Relaxed structures from a DFT study of the reaction SiH2(NEt2)2 → SiH2(NEt2)* + NEt2* (dissociative adsorption) on bare TiN(100)

They can include metastable forms and reference structures, such as a clean host or a free molecule. Learned potentials proposed many of the starting structures, and made any amorphous part.

A slab (C8H22N54SiTi52), relaxed in r2SCAN+rVV10 with the first 52 atoms held:
137
Lattice="10.77 0 0 0 10.77 0 0 0 25" pbc="T T F"
N 0 0 6
Ti 2.071 0.414 6
N 4.142 0.828 6
Ti 6.213 1.243 6
N 8.285 1.657 6
Ti 10.356 2.071 6
N 1.657 2.485 6
Ti 3.728 2.9 6
N 5.799 3.314 6
Ti 7.87 3.728 6
N 9.941 4.142 6
Ti 1.243 4.557 6
N 3.314 4.971 6
Ti 5.385 5.385 6
N 7.456 5.799 6
Ti 9.527 6.213 6
N 0.828 6.628 6
Ti 2.9 7.042 6
N 4.971 7.456 6
Ti 7.042 7.87 6
N 9.113 8.285 6
Ti 0.414 8.699 6
N 2.485 9.113 6
Ti 4.557 9.527 6
N 6.628 9.941 6
Ti 8.699 10.356 6
Ti 0 0 8.112
N 2.071 0.414 8.112
Ti 4.142 0.828 8.112
N 6.213 1.243 8.112
Ti 8.285 1.657 8.112
N 10.356 2.071 8.112
Ti 1.657 2.485 8.112
N 3.728 2.9 8.112
Ti 5.799 3.314 8.112
N 7.87 3.728 8.112
Ti 9.941 4.142 8.112
N 1.243 4.557 8.112
Ti 3.314 4.971 8.112
N 5.385 5.385 8.112
Ti 7.456 5.799 8.112
N 9.527 6.213 8.112
Ti 0.828 6.628 8.112
N 2.9 7.042 8.112
Ti 4.971 7.456 8.112
N 7.042 7.87 8.112
Ti 9.113 8.285 8.112
N 0.414 8.699 8.112
Ti 2.485 9.113 8.112
N 4.557 9.527 8.112
Ti 6.628 9.941 8.112
N 8.699 10.356 8.112
N 10.769 0.002 10.238
Ti 2.068 0.428 10.229
N 4.139 0.831 10.238
Ti 6.21 1.241 10.215
N 8.286 1.658 10.238
Ti 10.366 2.097 10.244
N 1.653 2.487 10.241
Ti 3.704 2.913 10.244
N 5.798 3.312 10.235
Ti 7.884 3.733 10.236
Ti 5.371 5.379 10.236
N 7.457 5.801 10.235
Ti 9.551 6.199 10.243
N 0.832 6.625 10.241
Ti 2.889 7.016 10.244
N 4.97 7.454 10.238
Ti 7.046 7.871 10.215
N 9.116 8.281 10.238
Ti 0.418 8.685 10.229
N 2.486 9.111 10.238
Ti 4.558 9.525 10.214
N 6.627 9.941 10.234
Ti 8.696 10.357 10.213
N 9.942 4.145 10.251
Ti 1.242 4.556 10.257
N 3.313 4.968 10.251
Ti 4.157 0.822 12.229
Ti 8.281 1.634 12.23
Ti 5.826 3.295 12.231
Ti 7.429 5.817 12.231
Ti 4.974 7.48 12.23
Ti 9.098 8.29 12.229
Ti 2.494 9.141 12.23
Ti 6.628 9.941 12.23
Ti 10.761 10.742 12.23
Ti 1.655 2.391 12.289
Ti 9.816 4.138 12.316
Ti 3.439 4.975 12.316
Ti 0.83 6.722 12.289
N 2.075 0.403 12.413
N 6.212 1.232 12.39
N 10.34 2.059 12.362
N 3.743 2.889 12.363
N 7.851 3.716 12.409
N 1.243 4.556 12.372
N 5.404 5.397 12.409
N 9.512 6.223 12.363
N 2.915 7.053 12.363
N 7.043 7.88 12.389
N 0.41 8.709 12.413
N 4.562 9.528 12.389
N 8.693 10.354 12.389
Si 1.243 4.556 14.122
H 1.498 2.976 14.199
H 0.987 6.136 14.199
H 5.537 4.179 14.654
N 10.334 4.287 14.747
N 2.921 4.824 14.747
H 7.717 4.933 14.655
H 10.483 2.213 14.826
H 3.381 2.796 14.83
H 9.873 6.316 14.832
H 2.771 6.899 14.828
H 8.941 2.842 15.36
C 10.024 3.007 15.412
C 3.579 3.683 15.426
C 9.676 5.428 15.427
C 3.231 6.104 15.413
H 4.314 6.27 15.36
C 5.08 3.84 15.59
C 8.175 5.27 15.592
H 5.525 2.884 15.873
H 7.731 6.227 15.876
H 3.124 3.514 16.412
H 7.904 4.537 16.353
H 5.351 4.573 16.352
H 10.131 5.597 16.413
C 10.501 2.92 16.855
H 0.81 3.094 16.909
H 1.678 6.012 16.912
C 2.756 6.189 16.857
H 10.302 1.924 17.255
H 2.954 7.185 17.258
H 10.008 3.644 17.506
H 3.252 5.465 17.506

A slab (C8H22N54SiTi52), relaxed in r2SCAN+rVV10 with the first 52 atoms held:
137
Lattice="10.77 0 0 0 10.77 0 0 0 25" pbc="T T F"
N 0 0 6
Ti 2.071 0.414 6
N 4.142 0.828 6
Ti 6.213 1.243 6
N 8.285 1.657 6
Ti 10.356 2.071 6
N 1.657 2.485 6
Ti 3.728 2.9 6
N 5.799 3.314 6
Ti 7.87 3.728 6
N 9.941 4.142 6
Ti 1.243 4.557 6
N 3.314 4.971 6
Ti 5.385 5.385 6
N 7.456 5.799 6
Ti 9.527 6.213 6
N 0.828 6.628 6
Ti 2.9 7.042 6
N 4.971 7.456 6
Ti 7.042 7.87 6
N 9.113 8.285 6
Ti 0.414 8.699 6
N 2.485 9.113 6
Ti 4.557 9.527 6
N 6.628 9.941 6
Ti 8.699 10.356 6
Ti 0 0 8.112
N 2.071 0.414 8.112
Ti 4.142 0.828 8.112
N 6.213 1.243 8.112
Ti 8.285 1.657 8.112
N 10.356 2.071 8.112
Ti 1.657 2.485 8.112
N 3.728 2.9 8.112
Ti 5.799 3.314 8.112
N 7.87 3.728 8.112
Ti 9.941 4.142 8.112
N 1.243 4.557 8.112
Ti 3.314 4.971 8.112
N 5.385 5.385 8.112
Ti 7.456 5.799 8.112
N 9.527 6.213 8.112
Ti 0.828 6.628 8.112
N 2.9 7.042 8.112
Ti 4.971 7.456 8.112
N 7.042 7.87 8.112
Ti 9.113 8.285 8.112
N 0.414 8.699 8.112
Ti 2.485 9.113 8.112
N 4.557 9.527 8.112
Ti 6.628 9.941 8.112
N 8.699 10.356 8.112
N -0.001 0.002 10.239
Ti 2.068 0.428 10.229
N 4.14 0.832 10.238
Ti 6.211 1.243 10.218
N 8.287 1.657 10.235
Ti 10.366 2.096 10.244
N 1.654 2.487 10.242
Ti 3.705 2.914 10.242
N 5.798 3.313 10.233
Ti 7.885 3.729 10.235
N 3.312 4.968 10.249
Ti 5.369 5.38 10.233
N 7.457 5.8 10.237
Ti 9.552 6.198 10.242
N 0.832 6.625 10.244
Ti 2.887 7.016 10.244
N 4.969 7.455 10.237
Ti 7.046 7.874 10.213
N 9.116 8.282 10.238
Ti 0.417 8.684 10.231
N 2.485 9.111 10.239
Ti 4.558 9.526 10.214
N 6.627 9.943 10.234
Ti 8.696 10.36 10.216
N 9.942 4.144 10.25
Ti 1.243 4.557 10.262
Ti 4.158 0.823 12.229
Ti 8.28 1.633 12.231
Ti 5.824 3.299 12.229
Ti 7.433 5.817 12.227
Ti 4.974 7.48 12.229
Ti 9.097 8.291 12.229
Ti 2.494 9.14 12.23
Ti 6.628 9.942 12.23
Ti 10.762 10.744 12.23
Ti 1.665 2.395 12.289
Ti 9.825 4.121 12.315
Ti 3.432 4.98 12.314
Ti 0.82 6.72 12.292
N 2.077 0.404 12.413
N 6.212 1.234 12.39
N 10.343 2.057 12.362
N 3.744 2.891 12.361
N 7.851 3.725 12.403
N 1.242 4.56 12.386
N 5.402 5.399 12.402
N 9.513 6.22 12.36
N 2.912 7.055 12.362
N 7.043 7.88 12.389
N 0.408 8.71 12.413
N 4.562 9.529 12.389
N 8.693 10.353 12.39
Si 1.244 4.553 14.141
H 1.551 2.986 14.203
H 0.937 6.121 14.244
H 8.13 2.597 14.619
H 5.578 4.189 14.579
N 10.335 4.186 14.744
N 2.939 4.847 14.743
H 10.65 2.13 14.848
H 3.413 2.821 14.847
H 9.726 6.175 14.817
H 2.728 6.914 14.847
H 4.353 6.343 15.149
H 8.457 5.022 15.162
C 10.126 2.886 15.428
C 3.628 3.721 15.419
C 9.514 5.252 15.353
C 3.294 6.14 15.36
C 5.137 3.874 15.532
C 8.669 2.474 15.565
H 5.578 2.918 15.823
H 8.613 1.426 15.868
H 8.127 3.064 16.307
H 5.44 4.62 16.27
H 10.589 2.906 16.423
H 3.208 3.57 16.422
C 9.73 5.466 16.843
C 3.046 6.231 16.859
H 0.003 5.711 17.051
H 2.006 5.996 17.094
H 9.116 6.302 17.186
H 3.245 7.248 17.202
H 9.464 4.592 17.44
H 3.68 5.556 17.436

A slab (C8H22N54SiTi52), relaxed in r2SCAN+rVV10 with the first 52 atoms held:
137
Lattice="10.77 0 0 0 10.77 0 0 0 25" pbc="T T F"
N 0 0 6
Ti 2.071 0.414 6
N 4.142 0.828 6
Ti 6.213 1.243 6
N 8.285 1.657 6
Ti 10.356 2.071 6
N 1.657 2.485 6
Ti 3.728 2.9 6
N 5.799 3.314 6
Ti 7.87 3.728 6
N 9.941 4.142 6
Ti 1.243 4.557 6
N 3.314 4.971 6
Ti 5.385 5.385 6
N 7.456 5.799 6
Ti 9.527 6.213 6
N 0.828 6.628 6
Ti 2.9 7.042 6
N 4.971 7.456 6
Ti 7.042 7.87 6
N 9.113 8.285 6
Ti 0.414 8.699 6
N 2.485 9.113 6
Ti 4.557 9.527 6
N 6.628 9.941 6
Ti 8.699 10.356 6
Ti 0 0 8.112
N 2.071 0.414 8.112
Ti 4.142 0.828 8.112
N 6.213 1.243 8.112
Ti 8.285 1.657 8.112
N 10.356 2.071 8.112
Ti 1.657 2.485 8.112
N 3.728 2.9 8.112
Ti 5.799 3.314 8.112
N 7.87 3.728 8.112
Ti 9.941 4.142 8.112
N 1.243 4.557 8.112
Ti 3.314 4.971 8.112
N 5.385 5.385 8.112
Ti 7.456 5.799 8.112
N 9.527 6.213 8.112
Ti 0.828 6.628 8.112
N 2.9 7.042 8.112
Ti 4.971 7.456 8.112
N 7.042 7.87 8.112
Ti 9.113 8.285 8.112
N 0.414 8.699 8.112
Ti 2.485 9.113 8.112
N 4.557 9.527 8.112
Ti 6.628 9.941 8.112
N 8.699 10.356 8.112
N -0.001 0.001 10.238
Ti 2.069 0.428 10.229
N 4.14 0.832 10.238
Ti 6.209 1.243 10.217
N 8.286 1.658 10.237
Ti 10.368 2.094 10.239
N 1.654 2.487 10.242
Ti 3.705 2.914 10.245
N 5.797 3.313 10.236
Ti 7.883 3.731 10.236
N 9.942 4.144 10.247
Ti 5.368 5.379 10.235
N 7.457 5.8 10.236
Ti 9.552 6.2 10.239
N 0.832 6.625 10.243
Ti 2.888 7.016 10.245
N 4.969 7.455 10.238
Ti 7.045 7.872 10.214
N 9.116 8.282 10.237
Ti 0.418 8.684 10.23
N 2.486 9.111 10.239
Ti 4.558 9.526 10.214
N 6.627 9.942 10.234
Ti 8.696 10.358 10.214
Ti 1.245 4.557 10.262
N 3.312 4.968 10.252
Ti 4.157 0.823 12.23
Ti 8.279 1.635 12.228
Ti 5.827 3.299 12.234
Ti 7.433 5.815 12.228
Ti 4.974 7.48 12.229
Ti 9.097 8.291 12.228
Ti 2.494 9.14 12.231
Ti 6.628 9.942 12.229
Ti 10.762 10.742 12.229
Ti 1.659 2.395 12.292
Ti 9.827 4.128 12.301
Ti 3.431 4.978 12.32
Ti 0.822 6.719 12.292
N 2.076 0.404 12.413
N 6.213 1.234 12.39
N 10.343 2.058 12.352
N 3.743 2.891 12.363
N 7.855 3.72 12.419
N 1.239 4.558 12.388
N 5.402 5.399 12.403
N 9.514 6.221 12.352
N 2.912 7.055 12.363
N 7.043 7.879 12.389
N 0.408 8.709 12.413
N 4.562 9.528 12.389
N 8.693 10.355 12.389
Si 1.231 4.555 14.147
H 1.511 2.977 14.203
H 0.936 6.129 14.231
H 5.574 4.243 14.6
H 10.222 2.135 14.679
N 2.93 4.847 14.735
H 3.426 2.827 14.835
N 10.351 4.224 14.793
H 9.737 6.213 14.8
H 2.724 6.917 14.832
H 8.44 5.046 14.983
H 4.319 6.335 15.248
C 9.465 5.288 15.304
C 10.055 2.916 15.421
C 3.626 3.726 15.413
C 3.248 6.137 15.381
C 5.132 3.903 15.543
H 8.984 2.905 15.656
H 5.588 2.951 15.823
H 5.411 4.64 16.3
H 1.156 2.463 16.399
H 3.2 3.568 16.412
C 0.105 2.585 16.664
C 9.456 5.518 16.809
C 2.883 6.213 16.856
H 1.825 5.978 16.997
H 8.815 6.374 17.03
H 10.532 1.638 17.092
H 10.456 5.742 17.186
H 3.055 7.225 17.23
H 0.034 3.351 17.435
H 9.064 4.663 17.361
H 3.465 5.528 17.473

A slab (C8H22N54SiTi52), relaxed in r2SCAN+rVV10 with the first 52 atoms held:
137
Lattice="10.77 0 0 0 10.77 0 0 0 25" pbc="T T F"
N 0 0 6
Ti 2.071 0.414 6
N 4.142 0.828 6
Ti 6.214 1.243 6
N 8.285 1.657 6
Ti 10.356 2.071 6
N 1.657 2.485 6
Ti 3.728 2.9 6
N 5.799 3.314 6
Ti 7.87 3.728 6
N 9.942 4.142 6
Ti 1.243 4.557 6
N 3.314 4.971 6
Ti 5.385 5.385 6
N 7.456 5.799 6
Ti 9.527 6.214 6
N 0.828 6.628 6
Ti 2.9 7.042 6
N 4.971 7.456 6
Ti 7.042 7.87 6
N 9.113 8.285 6
Ti 0.414 8.699 6
N 2.485 9.113 6
Ti 4.557 9.527 6
N 6.628 9.942 6
Ti 8.699 10.356 6
Ti 0 0 8.112
N 2.071 0.414 8.112
Ti 4.142 0.828 8.112
N 6.214 1.243 8.112
Ti 8.285 1.657 8.112
N 10.356 2.071 8.112
Ti 1.657 2.485 8.112
N 3.728 2.9 8.112
Ti 5.799 3.314 8.112
N 7.87 3.728 8.112
Ti 9.942 4.142 8.112
N 1.243 4.557 8.112
Ti 3.314 4.971 8.112
N 5.385 5.385 8.112
Ti 7.456 5.799 8.112
N 9.527 6.214 8.112
Ti 0.828 6.628 8.112
N 2.9 7.042 8.112
Ti 4.971 7.456 8.112
N 7.042 7.87 8.112
Ti 9.113 8.285 8.112
N 0.414 8.699 8.112
Ti 2.485 9.113 8.112
N 4.557 9.527 8.112
Ti 6.628 9.942 8.112
N 8.699 10.356 8.112
N 0 -0.001 10.234
Ti 2.068 0.419 10.215
N 4.141 0.829 10.24
Ti 6.211 1.26 10.234
N 8.283 1.661 10.234
Ti 10.351 2.069 10.218
N 1.66 2.488 10.239
Ti 3.743 2.923 10.244
Ti 7.845 3.739 10.245
N 9.94 4.141 10.238
Ti 1.259 4.559 10.23
N 3.318 4.973 10.243
N 7.455 5.797 10.242
Ti 9.514 6.209 10.228
N 0.83 6.627 10.237
Ti 2.923 7.029 10.24
N 4.973 7.454 10.246
Ti 7.03 7.847 10.237
N 9.111 8.283 10.237
Ti 0.418 8.7 10.214
N 2.487 9.112 10.236
Ti 4.559 9.512 10.234
N 6.629 9.941 10.236
Ti 8.701 10.355 10.216
N 5.798 3.315 10.251
Ti 5.386 5.383 10.262
Ti 4.127 0.802 12.232
Ti 8.309 1.653 12.231
Ti 1.651 2.467 12.23
Ti 9.967 4.136 12.23
Ti 0.802 6.637 12.228
Ti 9.12 8.3 12.228
Ti 2.465 9.116 12.229
Ti 6.64 9.966 12.225
Ti 0 10.767 12.23
Ti 5.82 3.199 12.32
Ti 3.223 4.961 12.292
Ti 7.545 5.813 12.29
Ti 4.957 7.57 12.3
N 2.063 0.414 12.389
N 6.218 1.224 12.402
N 10.358 2.065 12.39
N 3.722 2.884 12.363
N 7.885 3.717 12.363
N 1.232 4.55 12.412
N 5.382 5.388 12.388
N 9.537 6.22 12.412
N 2.888 7.053 12.353
N 7.049 7.886 12.351
N 0.414 8.704 12.39
N 4.549 9.542 12.418
N 8.706 10.354 12.39
Si 5.383 5.397 14.146
H 3.814 5.072 14.229
H 6.948 5.737 14.201
H 7.333 1.5 14.61
N 5.756 3.714 14.734
H 6.945 7.959 14.676
H 3.763 3.121 14.832
H 7.814 4.023 14.836
H 2.989 6.857 14.801
N 5.061 7.048 14.794
H 3.574 8.5 14.992
H 4.906 1.864 15.243
C 3.741 7.459 15.308
C 4.684 2.93 15.379
C 7.057 3.5 15.415
C 6.16 7.819 15.42
C 7.465 2.041 15.554
H 5.764 8.815 15.651
H 8.513 1.983 15.852
H 6.878 1.505 16.304
H 7.039 3.959 16.412
H 7.281 6.258 16.404
C 6.779 7.191 16.664
C 3.527 7.37 16.812
C 4.476 3.234 16.855
H 4.294 4.301 17
H 2.489 7.629 17.036
H 7.533 7.865 17.08
H 3.606 2.69 17.228
H 3.706 6.36 17.183
H 6.047 6.98 17.442
H 4.164 8.059 17.368
H 5.332 2.952 17.47

A slab (C8H22N54SiTi52), relaxed in r2SCAN+rVV10 with the first 52 atoms held:
137
Lattice="10.77 0 0 0 10.77 0 0 0 25" pbc="T T F"
N 0 0 6
Ti 2.071 0.414 6
N 4.142 0.828 6
Ti 6.213 1.243 6
N 8.285 1.657 6
Ti 10.356 2.071 6
N 1.657 2.485 6
Ti 3.728 2.9 6
N 5.799 3.314 6
Ti 7.87 3.728 6
N 9.941 4.142 6
Ti 1.243 4.557 6
N 3.314 4.971 6
Ti 5.385 5.385 6
N 7.456 5.799 6
Ti 9.527 6.213 6
N 0.828 6.628 6
Ti 2.9 7.042 6
N 4.971 7.456 6
Ti 7.042 7.87 6
N 9.113 8.285 6
Ti 0.414 8.699 6
N 2.485 9.113 6
Ti 4.557 9.527 6
N 6.628 9.941 6
Ti 8.699 10.356 6
Ti 0 0 8.112
N 2.071 0.414 8.112
Ti 4.142 0.828 8.112
N 6.213 1.243 8.112
Ti 8.285 1.657 8.112
N 10.356 2.071 8.112
Ti 1.657 2.485 8.112
N 3.728 2.9 8.112
Ti 5.799 3.314 8.112
N 7.87 3.728 8.112
Ti 9.941 4.142 8.112
N 1.243 4.557 8.112
Ti 3.314 4.971 8.112
N 5.385 5.385 8.112
Ti 7.456 5.799 8.112
N 9.527 6.213 8.112
Ti 0.828 6.628 8.112
N 2.9 7.042 8.112
Ti 4.971 7.456 8.112
N 7.042 7.87 8.112
Ti 9.113 8.285 8.112
N 0.414 8.699 8.112
Ti 2.485 9.113 8.112
N 4.557 9.527 8.112
Ti 6.628 9.941 8.112
N 8.699 10.356 8.112
N -0.001 0.002 10.235
Ti 2.063 0.441 10.212
N 4.14 0.827 10.234
Ti 6.209 1.255 10.223
N 8.289 1.66 10.241
Ti 10.379 2.089 10.24
Ti 3.7 2.894 10.219
N 5.793 3.315 10.241
N 9.944 4.14 10.228
Ti 1.233 4.527 10.225
N 3.315 4.97 10.237
Ti 5.413 5.383 10.237
N 7.46 5.798 10.249
N 0.827 6.622 10.239
Ti 2.899 7.037 10.211
N 4.969 7.455 10.235
Ti 7.045 7.852 10.235
N 9.115 8.284 10.236
Ti 0.417 8.7 10.215
N 2.482 9.118 10.235
Ti 4.549 9.528 10.216
N 6.624 9.94 10.233
Ti 8.696 10.365 10.224
N 1.657 2.485 10.261
Ti 7.88 3.733 10.273
Ti 9.513 6.191 10.252
Ti 4.141 0.807 12.227
Ti 8.282 1.534 12.229
Ti 5.702 3.294 12.222
Ti 3.291 4.983 12.225
Ti 0.836 6.66 12.224
Ti 4.939 7.461 12.227
Ti 9.131 8.312 12.228
Ti 2.486 9.105 12.224
Ti 6.608 9.922 12.225
Ti 0.02 10.767 12.229
N 2.075 0.389 12.341
Ti 10.071 4.146 12.254
Ti 7.428 5.933 12.317
N 6.21 1.24 12.396
N 10.348 2.057 12.361
N 3.736 2.896 12.368
N 1.262 4.572 12.366
N 5.375 5.385 12.379
N 9.535 6.22 12.38
N 2.896 7.046 12.389
N 7.028 7.891 12.397
N 0.42 8.701 12.392
N 4.546 9.525 12.389
N 8.7 10.348 12.399
Ti 1.693 2.458 12.561
N 7.854 3.703 12.591
Si 8.211 3.959 14.241
H 9.72 4.076 14.407
N 1.7 2.385 14.532
H 0.193 0.975 14.595
H 3.021 3.968 14.748
H 7.8 8.257 14.72
N 7.596 5.527 14.764
H 4.4 1.895 14.948
H 5.65 4.772 14.875
H 9.488 6.376 14.873
H 7.75 2.85 15.131
C 1 1.337 15.248
C 2.651 3.119 15.339
H 5.778 6.465 15.257
H 1.651 0.463 15.435
C 6.267 5.496 15.417
C 8.578 6.383 15.475
C 8.113 7.816 15.67
C 3.846 2.289 15.808
H 8.933 8.411 16.078
H 2.162 3.57 16.217
H 3.527 1.441 16.418
H 10.501 2.649 16.418
H 4.536 2.887 16.408
H 8.833 5.944 16.449
H 7.272 7.894 16.361
C 0.351 1.761 16.566
H 10.487 0.957 16.944
C 6.286 5.153 16.899
H 6.768 4.19 17.077
H 1.09 1.989 17.336
H 5.261 5.091 17.27
H 6.805 5.907 17.492

A slab (C8H22N54SiTi52), relaxed in r2SCAN+rVV10 with the first 52 atoms held:
137
Lattice="10.77 0 0 0 10.77 0 0 0 25" pbc="T T F"
N 0 0 6
Ti 2.071 0.414 6
N 4.142 0.828 6
Ti 6.213 1.243 6
N 8.285 1.657 6
Ti 10.356 2.071 6
N 1.657 2.485 6
Ti 3.728 2.9 6
N 5.799 3.314 6
Ti 7.87 3.728 6
N 9.941 4.142 6
Ti 1.243 4.557 6
N 3.314 4.971 6
Ti 5.385 5.385 6
N 7.456 5.799 6
Ti 9.527 6.213 6
N 0.828 6.628 6
Ti 2.9 7.042 6
N 4.971 7.456 6
Ti 7.042 7.87 6
N 9.113 8.285 6
Ti 0.414 8.699 6
N 2.485 9.113 6
Ti 4.557 9.527 6
N 6.628 9.941 6
Ti 8.699 10.356 6
Ti 0 0 8.112
N 2.071 0.414 8.112
Ti 4.142 0.828 8.112
N 6.213 1.243 8.112
Ti 8.285 1.657 8.112
N 10.356 2.071 8.112
Ti 1.657 2.485 8.112
N 3.728 2.9 8.112
Ti 5.799 3.314 8.112
N 7.87 3.728 8.112
Ti 9.941 4.142 8.112
N 1.243 4.557 8.112
Ti 3.314 4.971 8.112
N 5.385 5.385 8.112
Ti 7.456 5.799 8.112
N 9.527 6.213 8.112
Ti 0.828 6.628 8.112
N 2.9 7.042 8.112
Ti 4.971 7.456 8.112
N 7.042 7.87 8.112
Ti 9.113 8.285 8.112
N 0.414 8.699 8.112
Ti 2.485 9.113 8.112
N 4.557 9.527 8.112
Ti 6.628 9.941 8.112
N 8.699 10.356 8.112
N 0 0.002 10.235
Ti 2.063 0.447 10.224
N 4.14 0.828 10.236
Ti 6.208 1.253 10.221
N 8.287 1.659 10.239
Ti 10.376 2.088 10.231
Ti 3.703 2.896 10.21
N 5.793 3.315 10.242
N 9.944 4.14 10.222
Ti 1.235 4.518 10.238
N 3.315 4.971 10.238
Ti 5.411 5.385 10.242
N 7.461 5.799 10.249
Ti 9.516 6.192 10.249
N 0.828 6.62 10.24
Ti 2.899 7.037 10.213
N 4.969 7.455 10.236
Ti 7.045 7.851 10.235
N 9.116 8.284 10.235
Ti 0.419 8.701 10.215
N 2.481 9.119 10.236
Ti 4.547 9.526 10.214
N 6.623 9.939 10.233
Ti 8.697 10.363 10.226
N 1.657 2.484 10.263
Ti 7.881 3.735 10.273
Ti 0.012 0 12.23
Ti 4.146 0.812 12.227
Ti 8.279 1.533 12.225
Ti 5.706 3.296 12.222
Ti 10.063 4.136 12.247
Ti 3.295 4.979 12.229
Ti 0.836 6.656 12.224
Ti 4.939 7.46 12.229
Ti 9.132 8.313 12.228
Ti 2.484 9.107 12.225
Ti 6.608 9.922 12.225
N 10.335 2.053 12.337
N 3.746 2.897 12.349
Ti 7.434 5.935 12.317
N 2.072 0.406 12.372
N 6.209 1.239 12.395
N 1.261 4.559 12.383
N 5.377 5.384 12.387
N 9.535 6.22 12.373
N 2.896 7.046 12.389
N 7.028 7.891 12.397
N 0.42 8.7 12.391
N 4.545 9.526 12.388
N 8.699 10.347 12.399
Ti 1.69 2.457 12.589
N 7.855 3.703 12.588
Si 8.223 3.961 14.237
H 9.733 4.045 14.386
N 1.665 2.451 14.561
H 7.912 8.263 14.69
H 10.477 0.477 14.792
H 3.563 4.446 14.818
N 7.654 5.543 14.763
H 9.568 6.347 14.838
H 2.204 0.45 14.857
H 1.096 4.445 14.851
H 5.707 4.82 14.914
H 7.743 2.865 15.13
H 5.86 6.51 15.295
C 1.661 1.247 15.375
C 1.632 3.651 15.379
C 6.341 5.535 15.444
C 8.667 6.382 15.452
C 8.24 7.827 15.638
C 0.254 0.747 15.704
C 3.023 4.17 15.732
H 9.08 8.411 16.019
H 10.435 1.523 16.2
H 3.621 3.404 16.234
H 2.199 1.427 16.319
H 1.072 3.463 16.309
H 7.414 7.933 16.344
H 2.972 5.054 16.374
H 8.923 5.946 16.426
H 0.284 10.637 16.352
C 6.386 5.187 16.924
H 6.871 4.222 17.088
H 5.369 5.123 17.314
H 6.919 5.938 17.509

A slab (C8H22N54SiTi52), relaxed in r2SCAN+rVV10 with the first 52 atoms held:
137
Lattice="10.77 0 0 0 10.77 0 0 0 25" pbc="T T F"
N 0 0 6
Ti 2.071 0.414 6
N 4.142 0.828 6
Ti 6.213 1.243 6
N 8.285 1.657 6
Ti 10.356 2.071 6
N 1.657 2.485 6
Ti 3.728 2.9 6
N 5.799 3.314 6
Ti 7.87 3.728 6
N 9.941 4.142 6
Ti 1.243 4.557 6
N 3.314 4.971 6
Ti 5.385 5.385 6
N 7.456 5.799 6
Ti 9.527 6.213 6
N 0.828 6.628 6
Ti 2.9 7.042 6
N 4.971 7.456 6
Ti 7.042 7.87 6
N 9.113 8.285 6
Ti 0.414 8.699 6
N 2.485 9.113 6
Ti 4.557 9.527 6
N 6.628 9.941 6
Ti 8.699 10.356 6
Ti 0 0 8.112
N 2.071 0.414 8.112
Ti 4.142 0.828 8.112
N 6.213 1.243 8.112
Ti 8.285 1.657 8.112
N 10.356 2.071 8.112
Ti 1.657 2.485 8.112
N 3.728 2.9 8.112
Ti 5.799 3.314 8.112
N 7.87 3.728 8.112
Ti 9.941 4.142 8.112
N 1.243 4.557 8.112
Ti 3.314 4.971 8.112
N 5.385 5.385 8.112
Ti 7.456 5.799 8.112
N 9.527 6.213 8.112
Ti 0.828 6.628 8.112
N 2.9 7.042 8.112
Ti 4.971 7.456 8.112
N 7.042 7.87 8.112
Ti 9.113 8.285 8.112
N 0.414 8.699 8.112
Ti 2.485 9.113 8.112
N 4.557 9.527 8.112
Ti 6.628 9.941 8.112
N 8.699 10.356 8.112
N 10.769 0.002 10.236
Ti 2.062 0.442 10.213
N 4.139 0.827 10.235
Ti 6.21 1.253 10.224
N 8.289 1.66 10.242
Ti 10.379 2.089 10.239
Ti 3.7 2.894 10.219
N 5.793 3.314 10.241
N 9.944 4.14 10.226
Ti 1.234 4.526 10.224
N 3.315 4.971 10.236
Ti 5.411 5.383 10.234
N 7.46 5.798 10.245
Ti 9.515 6.192 10.248
N 0.828 6.622 10.239
Ti 2.9 7.039 10.211
N 4.969 7.455 10.235
Ti 7.044 7.853 10.237
N 9.115 8.285 10.236
Ti 0.418 8.701 10.215
N 2.483 9.119 10.236
Ti 4.55 9.528 10.217
N 6.624 9.939 10.237
Ti 8.696 10.366 10.225
N 1.657 2.485 10.261
Ti 7.88 3.733 10.269
Ti 4.141 0.807 12.228
Ti 8.282 1.538 12.231
Ti 5.704 3.293 12.222
Ti 3.292 4.983 12.224
Ti 0.837 6.66 12.224
Ti 4.942 7.462 12.227
Ti 9.128 8.31 12.229
Ti 2.486 9.105 12.225
Ti 6.611 9.92 12.232
Ti 0.02 10.767 12.23
N 2.075 0.391 12.344
Ti 10.069 4.149 12.251
Ti 7.421 5.924 12.302
N 6.21 1.239 12.397
N 10.347 2.058 12.361
N 3.736 2.897 12.369
N 1.262 4.574 12.363
N 5.375 5.384 12.371
N 9.534 6.217 12.368
N 2.896 7.046 12.389
N 7.032 7.887 12.415
N 0.419 8.701 12.392
N 4.547 9.525 12.388
N 8.7 10.35 12.396
Ti 1.69 2.461 12.562
N 7.851 3.707 12.604
Si 8.227 3.986 14.251
H 9.737 4.115 14.378
N 1.687 2.403 14.535
H 0.188 0.985 14.6
H 9.173 6.883 14.626
H 2.998 3.995 14.744
H 5.659 4.734 14.847
N 7.589 5.533 14.783
H 4.391 1.936 14.963
H 5.734 6.46 15.079
H 7.795 2.875 15.151
C 0.986 1.359 15.256
C 2.631 3.148 15.34
C 6.228 5.519 15.358
C 8.484 6.538 15.402
H 1.641 0.492 15.458
H 7.859 7.393 15.682
C 3.83 2.328 15.819
H 2.137 3.602 16.214
H 10.021 5.289 16.283
H 3.513 1.479 16.428
H 10.456 2.666 16.4
H 4.511 2.934 16.422
C 0.323 1.792 16.564
C 9.316 6.063 16.59
H 10.471 0.981 16.95
C 6.13 5.319 16.862
H 9.901 6.899 16.981
H 5.077 5.249 17.144
H 6.629 4.4 17.178
H 1.053 2.045 17.335
H 8.709 5.665 17.402
H 6.562 6.154 17.415
